First-principles data

compound	symmetry	case	method	mean atomic volume [Å3/atom]
tetragonal Al2GeO6Sr	P4/mmm	pressurized to 2 GPa	MACE-MPA-0 (machine-learned potential)	10.6